cesium neodymium holmium telluride (Cs$_{3}$Nd$_{2}$HoTe$_{6}$) in C2/m, monoclinic / r2SCAN+rVV10 / electron density-of-states effective mass: 1.2 mₑ / 300 K effective density of conduction-band states N$_{C}$: 3.4e+19 per cm³ / energy distance from the lowest conduction band to the next: 0.26 eV / hole eff. mass: 0.55 mₑ / hole DOS mass m$_{dh}$: 1.1 mₑ / hole effective density of states (Nv) at 300 K: 2.8e+19 per cm³
potassium vanadium chloride (K$_{3}$VCl$_{7}$) in Cm, monoclinic / r2SCAN+U+rVV10 / electron density-of-states effective mass: 3.5 mₑ / 300 K effective density of conduction-band states N$_{C}$: 1.6e+20 per cm³ / energy separation to the next conduction band of the same spin: 0.01 eV / separation between E$_{c}$↑ and E$_{c}$↓: 0.87 eV / hole eff. mass: 13 mₑ / hole DOS mass m$_{dh}$: 6.9 mₑ
thallium bismuth indium oxide (TlBi$_{2}$InO$_{6}$) in R3, rhombohedral / r²SCAN / electron density-of-states effective mass: 4.6 mₑ / 300 K effective density of conduction-band states N$_{C}$: 2.5e+20 per cm³ / energy distance from the lowest conduction band to the next: 1.88 eV / hole eff. mass: 4.1 mₑ / hole DOS mass m$_{dh}$: 13 mₑ / hole effective density of states (Nv) at 300 K: 1.2e+21 per cm³
rubidium strontium tantalum sulfide (RbSrTaS$_{4}$) in P2$_{1}$/m, monoclinic / r2SCAN+rVV10 / electron density-of-states effective mass: 1.8 mₑ / 300 K effective density of conduction-band states N$_{C}$: 6e+19 per cm³ / energy distance from the lowest conduction band to the next: 0.28 eV / hole eff. mass: 1.4 mₑ / hole DOS mass m$_{dh}$: 3.9 mₑ / hole effective density of states (Nv) at 300 K: 1.9e+20 per cm³
ordered SrTe$_{0.5}$Se$_{0.5}$ in R$\bar{3}$m, rhombohedral / r2SCAN+rVV10 / electron density-of-states effective mass: 0.95 mₑ / 300 K effective density of conduction-band states N$_{C}$: 2.3e+19 per cm³ / energy distance from the lowest conduction band to the next: 2.16 eV / hole eff. mass: 0.69 mₑ / hole DOS mass m$_{dh}$: 1.1 mₑ / hole effective density of states (Nv) at 300 K: 2.9e+19 per cm³
lithium cerium protactinium selenide (Li$_{3}$Ce$_{3}$PaSe$_{8}$) in R$\bar{3}$m, rhombohedral / r2SCAN+rVV10 / electron density-of-states effective mass: 0.76 mₑ / 300 K effective density of conduction-band states N$_{C}$: 1.7e+19 per cm³ / energy separation to the next conduction band of the same spin: 0.05 eV / separation between E$_{c}$↑ and E$_{c}$↓: 0.23 eV / hole DOS mass m$_{dh}$: 9.5 mₑ / hole effective density of states (Nv) at 300 K: 7.4e+20 per cm³
calcium platinum fluoride (CaPtF$_{6}$) in P$\bar{3}$1c, trigonal / r²SCAN / electron density-of-states effective mass: 14 mₑ / 300 K effective density of conduction-band states N$_{C}$: 1.3e+21 per cm³ / energy distance from the lowest conduction band to the next: 0.00 eV / hole eff. mass: 7.3 mₑ / hole DOS mass m$_{dh}$: 16 mₑ / hole effective density of states (Nv) at 300 K: 1.6e+21 per cm³
cadmium sulfide (CdS) in R3m, rhombohedral / r2SCAN+rVV10 / electron density-of-states effective mass: 0.16 mₑ / 300 K effective density of conduction-band states N$_{C}$: 1.6e+18 per cm³ / energy distance from the lowest conduction band to the next: 0.80 eV / hole eff. mass: 1.2 mₑ / hole DOS mass m$_{dh}$: 2.1 mₑ / hole effective density of states (Nv) at 300 K: 7.4e+19 per cm³; vs experimental value: CdS (P63mc): hole mass = 0.8 m_e (density-of-states)
manganese chromium tin oxide (MnCrSnO$_{6}$) in P4$_{2}$nm, tetragonal / r2SCAN+U / electron density-of-states effective mass: 17 mₑ / 300 K effective density of conduction-band states N$_{C}$: 1.8e+21 per cm³ / energy separation to the next conduction band of the same spin: 0.00 eV / hole eff. mass: 8.9 mₑ / hole DOS mass m$_{dh}$: 5.5 mₑ / hole effective density of states (Nv) at 300 K: 3.2e+20 per cm³
yttrium iron oxide (YFeO$_{3}$) in C2/m, monoclinic / r2SCAN+U / electron density-of-states effective mass: 14 mₑ / 300 K effective density of conduction-band states N$_{C}$: 1.4e+21 per cm³ / energy separation to the next conduction band of the same spin: 0.27 eV / hole eff. mass: 8.1 mₑ / hole DOS mass m$_{dh}$: 13 mₑ / hole effective density of states (Nv) at 300 K: 1.2e+21 per cm³
iron indium telluride (FeIn$_{2}$Te$_{4}$) in I$\bar{4}$, tetragonal / r2SCAN+rVV10 / electron density-of-states effective mass: 1.3 mₑ / 300 K effective density of conduction-band states N$_{C}$: 3.7e+19 per cm³ / energy separation to the next conduction band of the same spin: 0.39 eV / hole eff. mass: 3.6 mₑ / hole DOS mass m$_{dh}$: 4.6 mₑ / hole effective density of states (Nv) at 300 K: 2.5e+20 per cm³
bismuth aluminum oxide (BiAlO$_{3}$) in P4mm, tetragonal / r²SCAN / electron density-of-states effective mass: 0.34 mₑ / 300 K effective density of conduction-band states N$_{C}$: 5e+18 per cm³ / energy distance from the lowest conduction band to the next: 4.26 eV / hole eff. mass: 0.58 mₑ / hole DOS mass m$_{dh}$: 1.1 mₑ / hole effective density of states (Nv) at 300 K: 3.1e+19 per cm³
KCoRhSe3 in P21/m / r²SCAN / electron density-of-states effective mass: 4.2 mₑ / 300 K effective density of conduction-band states N$_{C}$: 2.2e+20 per cm³ / energy separation to the next conduction band of the same spin: 0.03 eV / hole eff. mass: 3.7 mₑ / hole DOS mass m$_{dh}$: 6.7 mₑ / hole effective density of states (Nv) at 300 K: 4.3e+20 per cm³
barium lead selenide (BaPbSe$_{2}$) in Pmm2, orthorhombic / r2SCAN+rVV10 / electron density-of-states effective mass: 0.35 mₑ / 300 K effective density of conduction-band states N$_{C}$: 5.3e+18 per cm³ / energy distance from the lowest conduction band to the next: 0.37 eV / hole eff. mass: 0.45 mₑ / hole DOS mass m$_{dh}$: 0.53 mₑ / hole effective density of states (Nv) at 300 K: 9.6e+18 per cm³
AgMnVO4 in Pnma / r2SCAN+U / electron density-of-states effective mass: 1.2 mₑ / 300 K effective density of conduction-band states N$_{C}$: 3.4e+19 per cm³ / energy separation to the next conduction band of the same spin: 0.07 eV / hole eff. mass: 6.1 mₑ / hole DOS mass m$_{dh}$: 13 mₑ / hole effective density of states (Nv) at 300 K: 1.2e+21 per cm³
gallium tantalum vanadium selenide (GaTa$_{2}$V$_{2}$Se$_{8}$) in Imm2, orthorhombic / r²SCAN / electron density-of-states effective mass: 0.96 mₑ / 300 K effective density of conduction-band states N$_{C}$: 2.4e+19 per cm³ / energy separation to the next conduction band of the same spin: 0.00 eV / separation between E$_{c}$↑ and E$_{c}$↓: 0.51 eV / hole eff. mass: 5.5 mₑ / hole DOS mass m$_{dh}$: 4.6 mₑ
BaLa$_{3}$Cr$_{3}$TiO$_{12}$ in P2/c, monoclinic / r2SCAN+U / electron density-of-states effective mass: 8.3 mₑ / 300 K effective density of conduction-band states N$_{C}$: 6e+20 per cm³ / energy separation to the next conduction band of the same spin: 0.00 eV / hole eff. mass: 8.4 mₑ / hole DOS mass m$_{dh}$: 9.8 mₑ / hole effective density of states (Nv) at 300 K: 7.7e+20 per cm³
C7H6FNO4 in C2/c / r2SCAN+rVV10 / electron density-of-states effective mass: 5.9 mₑ / 300 K effective density of conduction-band states N$_{C}$: 3.6e+20 per cm³ / energy distance from the lowest conduction band to the next: 0.06 eV / hole eff. mass: 13 mₑ / hole DOS mass m$_{dh}$: 10 mₑ / hole effective density of states (Nv) at 300 K: 8.2e+20 per cm³
C10H7N3S2 in P21/m / r2SCAN+rVV10 / electron density-of-states effective mass: 3.2 mₑ / 300 K effective density of conduction-band states N$_{C}$: 1.4e+20 per cm³ / energy distance from the lowest conduction band to the next: 0.01 eV / hole eff. mass: 9.7 mₑ / hole DOS mass m$_{dh}$: 7.5 mₑ / hole effective density of states (Nv) at 300 K: 5.1e+20 per cm³
indium tin sulfide (In$_{4}$SnS$_{8}$) in R3m, rhombohedral / r²SCAN / electron density-of-states effective mass: 0.16 mₑ / 300 K effective density of conduction-band states N$_{C}$: 1.6e+18 per cm³ / energy distance from the lowest conduction band to the next: 0.69 eV / hole eff. mass: 2.5 mₑ / hole DOS mass m$_{dh}$: 12 mₑ / hole effective density of states (Nv) at 300 K: 9.9e+20 per cm³
LaBrClF in R3m, rhombohedral / r2SCAN+rVV10 / electron density-of-states effective mass: 45 mₑ / 300 K effective density of conduction-band states N$_{C}$: 7.6e+21 per cm³ / energy distance from the lowest conduction band to the next: 0.03 eV / hole eff. mass: 1.5 mₑ / hole DOS mass m$_{dh}$: 1.9 mₑ / hole effective density of states (Nv) at 300 K: 6.6e+19 per cm³
BaBiBS$_{4}$ in C2/m, monoclinic / r²SCAN / electron density-of-states effective mass: 4.8 mₑ / 300 K effective density of conduction-band states N$_{C}$: 2.6e+20 per cm³ / energy distance from the lowest conduction band to the next: 0.07 eV / hole eff. mass: 1.1 mₑ / hole DOS mass m$_{dh}$: 1.5 mₑ / hole effective density of states (Nv) at 300 K: 4.4e+19 per cm³
thallium iron chloride (TlFe$_{2}$Cl$_{6}$) in C2, monoclinic / r2SCAN+U+rVV10 / electron density-of-states effective mass: 11 mₑ / 300 K effective density of conduction-band states N$_{C}$: 8.8e+20 per cm³ / energy separation to the next conduction band of the same spin: 0.00 eV / hole eff. mass: 19 mₑ / hole DOS mass m$_{dh}$: 13 mₑ / hole effective density of states (Nv) at 300 K: 1.2e+21 per cm³
Sr3SnBr4F4 in P4mm / r²SCAN / electron density-of-states effective mass: 0.89 mₑ / 300 K effective density of conduction-band states N$_{C}$: 2.1e+19 per cm³ / energy distance from the lowest conduction band to the next: 1.89 eV / hole eff. mass: 1.3 mₑ / hole DOS mass m$_{dh}$: 2.9 mₑ / hole effective density of states (Nv) at 300 K: 1.2e+20 per cm³